| Crystal | Space group | Case | Theory | Result |
|---|---|---|---|---|
| Hg4Zn2SeTe5 | Cm | - | Stillinger-Weber (force field) | Voigt–Reuss–Hill shear modulus 16.81 GPa; Young's modulus (Voigt–Reuss–Hill average) 45.14 GPa; Poisson's ratio (Voigt–Reuss–Hill average) 0.343; longitudinal wave speed cL in a polycrystal 3.078 km/s; polycrystalline shear wave velocity 1.505 km/s; θD from elastic constants 160.6 K |
| Ca3Ga4Si2 | C2/m | - | PET-MAD-S 1.6 (machine-learned potential) | Voigt–Reuss–Hill shear modulus 43.61 GPa; Young's modulus (Voigt–Reuss–Hill average) 105.0 GPa; Poisson's ratio (Voigt–Reuss–Hill average) 0.204; longitudinal wave speed cL in a polycrystal 5.516 km/s; polycrystalline shear wave velocity 3.365 km/s; θD from elastic constants 396.0 K |
| Ta3In2Te6 | R32 | - | PET-MAD-S 1.6 (machine-learned potential) | Voigt–Reuss–Hill shear modulus 17.71 GPa; Young's modulus (Voigt–Reuss–Hill average) 45.88 GPa; elastic constant C11 76.21 GPa; elastic constant C12 28.04 GPa; elastic constant C13 19.71 GPa; elastic constant C33 55.49 GPa |
| Cu5Zn2Al | I4/mmm | - | MACE-MPA-0 (machine-learned potential) | Voigt–Reuss–Hill shear modulus 39.69 GPa; Young's modulus (Voigt–Reuss–Hill average) 107.0 GPa; elastic constant C11 141.5 GPa; elastic constant C12 100.2 GPa; elastic constant C13 110.9 GPa; elastic constant C33 131.1 GPa |
| AgNi3Au3In3 | P3m1 | - | SevenNet-l3i5 (machine-learned potential) | Voigt–Reuss–Hill shear modulus 17.49 GPa; Young's modulus (Voigt–Reuss–Hill average) 49.53 GPa; elastic constant C11 122.5 GPa; elastic constant C12 95.70 GPa; elastic constant C13 72.80 GPa; elastic constant C33 152.5 GPa |
| NaLiSn2Cl6 | R3 | - | r²SCAN | Voigt–Reuss–Hill shear modulus 5.04 GPa; Young's modulus (Voigt–Reuss–Hill average) 13.09 GPa; elastic constant C11 21.36 GPa; elastic constant C12 13.19 GPa; elastic constant C13 5.57 GPa |
| Mg2SbAs3 | Cmc2_1 | - | PET-OMat-S+D3(BJ) (machine-learned potential) | Voigt–Reuss–Hill shear modulus 16.96 GPa; Young's modulus (Voigt–Reuss–Hill average) 45.53 GPa; Poisson's ratio (Voigt–Reuss–Hill average) 0.342; longitudinal wave speed cL in a polycrystal 4.194 km/s; polycrystalline shear wave velocity 2.056 km/s; θD from elastic constants 228.4 K |
| La2BiAs | P4/mmm | - | MACE-MPA-0 (machine-learned potential) | Voigt–Reuss–Hill shear modulus 35.11 GPa; Young's modulus (Voigt–Reuss–Hill average) 86.10 GPa; elastic constant C11 98.64 GPa; elastic constant C12 46.11 GPa; elastic constant C13 14.07 GPa; elastic constant C33 125.9 GPa |
| KPtO6I | P312 | - | r²SCAN | Voigt–Reuss–Hill shear modulus 29.08 GPa; Young's modulus (Voigt–Reuss–Hill average) 75.33 GPa; elastic constant C11 182.4 GPa; elastic constant C12 94.10 GPa; elastic constant C13 23.47 GPa |
| Co2Cu4AgNi | Pmm2 | - | EAM (force field) | Voigt–Reuss–Hill shear modulus 43.76 GPa; Young's modulus (Voigt–Reuss–Hill average) 117.7 GPa; Poisson's ratio (Voigt–Reuss–Hill average) 0.345; longitudinal wave speed cL in a polycrystal 4.532 km/s; polycrystalline shear wave velocity 2.204 km/s; θD from elastic constants 318.4 K |
| MgCu2SiS4 | I-42m | - | PET-OMat-S (machine-learned potential) | Voigt–Reuss–Hill shear modulus 29.63 GPa; Young's modulus (Voigt–Reuss–Hill average) 78.64 GPa; elastic constant C11 105.1 GPa; elastic constant C12 66.09 GPa; elastic constant C13 61.97 GPa; elastic constant C33 93.85 GPa |
| LaNi4Ge | Cmmm | - | MACE-MPA-0 (machine-learned potential) | Voigt–Reuss–Hill shear modulus 53.51 GPa; Young's modulus (Voigt–Reuss–Hill average) 141.5 GPa; Poisson's ratio (Voigt–Reuss–Hill average) 0.322; longitudinal wave speed cL in a polycrystal 4.950 km/s; polycrystalline shear wave velocity 2.537 km/s; θD from elastic constants 344.2 K |
| Mg6Rh2Pt | P-3m1 | - | PET-OMAD-S (machine-learned potential) | Voigt–Reuss–Hill shear modulus 34.77 GPa; Young's modulus (Voigt–Reuss–Hill average) 90.99 GPa; elastic constant C11 151.8 GPa; elastic constant C12 63.85 GPa; elastic constant C13 36.89 GPa; elastic constant C33 138.2 GPa |
| BaPd2AsSb | I4/mmm | - | PET-OMAD-S (machine-learned potential) | Voigt–Reuss–Hill shear modulus 33.81 GPa; Young's modulus (Voigt–Reuss–Hill average) 89.16 GPa; elastic constant C11 126.0 GPa; elastic constant C12 52.49 GPa; elastic constant C13 63.54 GPa; elastic constant C33 126.8 GPa |
| MgHgZn2TeSe3 | Cc | - | PET-OMAD-S+D3(BJ) (machine-learned potential) | Voigt–Reuss–Hill shear modulus 17.71 GPa; Young's modulus (Voigt–Reuss–Hill average) 48.01 GPa; frequency of the highest optical mode at Γ in the computed cell 312.2 1/cm; energy measured from that of the Cm ordering with an unlike-pair fraction of 67% -1.584 meV per atom; Poisson's ratio (Voigt–Reuss–Hill average) 0.355; longitudinal wave speed cL in a polycrystal 3.654 km/s |
| Hf3TiCu2 | Amm2 | - | PET-OMat-S (machine-learned potential) | Voigt–Reuss–Hill shear modulus 49.42 GPa; Young's modulus (Voigt–Reuss–Hill average) 129.5 GPa; Poisson's ratio (Voigt–Reuss–Hill average) 0.310; longitudinal wave speed cL in a polycrystal 4.046 km/s; polycrystalline shear wave velocity 2.123 km/s; θD from elastic constants 270.1 K |
| Y3Rh2Pt | P4/mmm | - | PET-OMAD-S (machine-learned potential) | Voigt–Reuss–Hill shear modulus 34.16 GPa; Young's modulus (Voigt–Reuss–Hill average) 92.99 GPa; elastic constant C11 148.9 GPa; elastic constant C12 93.00 GPa; elastic constant C13 92.35 GPa; elastic constant C33 149.8 GPa |
| K5CoSeO2 | P4/mmm | - | GGA-PBEsol | Voigt–Reuss–Hill shear modulus 12.88 GPa; Young's modulus (Voigt–Reuss–Hill average) 33.16 GPa; elastic constant C11 48.57 GPa; elastic constant C12 7.98 GPa; elastic constant C13 14.94 GPa; elastic constant C33 65.34 GPa |
| Sn2GeC | I-42d | - | SevenNet-0 (machine-learned potential) | Voigt–Reuss–Hill shear modulus 21.72 GPa; Young's modulus (Voigt–Reuss–Hill average) 59.52 GPa; elastic constant C11 102.2 GPa; elastic constant C12 66.13 GPa; elastic constant C13 65.17 GPa; elastic constant C33 92.71 GPa |
| LaAu4Al3 | P4/mmm | in the unit cell of LaAu4Ga3 | r²SCAN | Voigt–Reuss–Hill shear modulus 26.58 GPa; Young's modulus (Voigt–Reuss–Hill average) 73.25 GPa; elastic constant C11 142.4 GPa; elastic constant C12 53.44 GPa; elastic constant C13 90.36 GPa; elastic constant C33 167.8 GPa |
| Ti4NbMoNi2 | P4/mmm | - | SevenNet-l3i5 (machine-learned potential) | Voigt–Reuss–Hill shear modulus 24.02 GPa; Young's modulus (Voigt–Reuss–Hill average) 68.52 GPa; elastic constant C11 202.8 GPa; elastic constant C12 135.3 GPa; elastic constant C13 147.3 GPa; elastic constant C33 152.3 GPa |
| MoRu5Si4 | P4/mmm | - | SevenNet-0 (machine-learned potential) | Voigt–Reuss–Hill shear modulus 55.57 GPa; Young's modulus (Voigt–Reuss–Hill average) 156.2 GPa; elastic constant C11 344.6 GPa; elastic constant C12 225.5 GPa; elastic constant C13 245.7 GPa; elastic constant C33 367.2 GPa |
| PuPb | Cmmm | - | MACE-MPA-0 (machine-learned potential) | Voigt–Reuss–Hill shear modulus 26.50 GPa; Young's modulus (Voigt–Reuss–Hill average) 69.48 GPa; frequency of the highest optical mode at Γ in the computed cell 99.71 1/cm; Poisson's ratio (Voigt–Reuss–Hill average) 0.311; longitudinal wave speed cL in a polycrystal 2.682 km/s; polycrystalline shear wave velocity 1.405 km/s |
| Ag2ZnBr2I2 | P1 | - | PET-OMat-S (machine-learned potential) | Voigt–Reuss–Hill shear modulus 5.82 GPa; Young's modulus (Voigt–Reuss–Hill average) 15.16 GPa; Poisson's ratio (Voigt–Reuss–Hill average) 0.302; longitudinal wave speed cL in a polycrystal 2.076 km/s; polycrystalline shear wave velocity 1.106 km/s; θD from elastic constants 112.9 K |
| InGa3SbAs3 | P1 | in the unit cell of InAl3SbAs3 | GGA-PBEsol | Voigt–Reuss–Hill shear modulus 33.47 GPa; Young's modulus (Voigt–Reuss–Hill average) 84.28 GPa; Poisson's ratio (Voigt–Reuss–Hill average) 0.259; longitudinal wave speed cL in a polycrystal 4.349 km/s; polycrystalline shear wave velocity 2.480 km/s; θD from elastic constants 278.5 K |
| KLaO2 | P6_3/mmc | at a pressure of 10 GPa | r²SCAN | Voigt–Reuss–Hill shear modulus 46.32 GPa; Young's modulus (Voigt–Reuss–Hill average) 122.3 GPa; elastic constant C11 210.1 GPa; elastic constant C12 99.31 GPa; elastic constant C13 72.51 GPa |
| Ac2NOCl | P3m1 | - | GGA-PBEsol | Voigt–Reuss–Hill shear modulus 29.02 GPa; Young's modulus (Voigt–Reuss–Hill average) 75.82 GPa; elastic constant C11 126.6 GPa; elastic constant C12 73.67 GPa; elastic constant C13 37.74 GPa |
| Li6AsP | P-6m2 | - | r²SCAN | Voigt–Reuss–Hill shear modulus 33.29 GPa; Young's modulus (Voigt–Reuss–Hill average) 77.51 GPa; elastic constant C11 96.43 GPa; elastic constant C12 20.77 GPa; elastic constant C13 3.17 GPa |
| Ca6IrO | P-31m | - | HSE | Voigt–Reuss–Hill shear modulus 8.26 GPa; Young's modulus (Voigt–Reuss–Hill average) 22.08 GPa; elastic constant C11 39.04 GPa; elastic constant C12 11.21 GPa; elastic constant C13 7.52 GPa; elastic constant C33 79.60 GPa |
| Ga3BP4 | Amm2 | - | MACE-MPA-0 (machine-learned potential) | Voigt–Reuss–Hill shear modulus 43.32 GPa; Young's modulus (Voigt–Reuss–Hill average) 111.1 GPa; Poisson's ratio (Voigt–Reuss–Hill average) 0.282; empirically estimated Vickers hardness 6.541 GPa; longitudinal wave speed cL in a polycrystal 6.068 km/s; polycrystalline shear wave velocity 3.343 km/s |
| simple cubic BaBiO3 | - | - | MACE-MPA-0 (machine-learned potential) | Voigt–Reuss–Hill shear modulus 59.47 GPa; Young's modulus (Voigt–Reuss–Hill average) 151.7 GPa; elastic constant C11 225.8 GPa; elastic constant C12 55.95 GPa; elastic constant C44 46.71 GPa; Poisson's ratio (Voigt–Reuss–Hill average) 0.275 |
| KLaI4 | P4/mmm | - | GGA-PBEsol | Voigt–Reuss–Hill shear modulus 8.56 GPa; Young's modulus (Voigt–Reuss–Hill average) 22.51 GPa; elastic constant C11 39.67 GPa; elastic constant C12 27.14 GPa; elastic constant C13 8.21 GPa; elastic constant C33 27.00 GPa |